First-principles data

Within DD-PBE0 on HSE06 geometries, the vacancy-niobium pair (V_O–Nb_Hf) in monoclinic HfO₂ (P2₁/c, no. 14) (net charge +2, electron spin 1/2, host O site with 3 bonds to Hf averaging 2.08 Å, symmetry close to C1) is found to have a net spin on all the Hf atoms of 0.17 electrons, a net spin on all the Nb atoms of 0.54 electrons and a net spin on all the O atoms of 0.28 electrons.

Within r²SCAN on HSE06 geometries, the yttrium-titanium pair (Y_Hf–Ti_Hf) in HfSiO₄ (I4₁/amd, no. 141) (charge state 0, total spin 1/2, approximate point group C1) is found to have a net spin on all the Hf atoms of 0.00 electrons, a net spin on all the O atoms of 1.03 electrons, a net spin on all the Si atoms of -0.01 electrons, a net spin on all the Ti atoms of -0.02 electrons and a net spin on all the Y atoms of 0.00 electrons.

Manganese replacing hafnium (Mn_Hf) in ordered Hf₀.₅Zr₀.₅O₂ (Pc, no. 7) (spin-3/2 center of approximate C1 symmetry in the 0 charge state, polar o-phase, Hf and Zr ordered on alternate (001) planes) was studied in DD-PBE0 on HSE06 geometries, where its net spin on all the Hf atoms equals 0.01 electrons, its net spin on all the Mn atoms equals 3.03 electrons, its net spin on all the O atoms equals -0.06 electrons and its net spin on all the Zr atoms equals 0.02 electrons.

The nitrogen-hafnium pair (N_O–Hf_Zr) in monoclinic ZrO₂ (P2₁/c, no. 14) (net charge 0, electron spin 1/2, host O site with 3 bonds to Zr averaging 2.09 Å, symmetry close to C1) was studied in DD-PBE0 on HSE06 geometries (remark: this charge is never the stable one), where its net spin on all the Hf atoms equals 0.00 electrons, its net spin on all the N atoms equals 0.84 electrons, its net spin on all the O atoms equals 0.16 electrons and its net spin on all the Zr atoms equals 0.00 electrons.

The yttrium-hafnium pair (Y_La–Hf_La) in hexagonal La₂O₃ (charge state 0, total spin 1/2, approximate point group C1) was studied in DD-PBE0 on HSE06 geometries, where its net spin on all the Hf atoms equals 0.00 electrons, its net spin on all the La atoms equals 0.48 electrons, its net spin on all the O atoms equals 0.45 electrons and its net spin on all the Y atoms equals 0.07 electrons.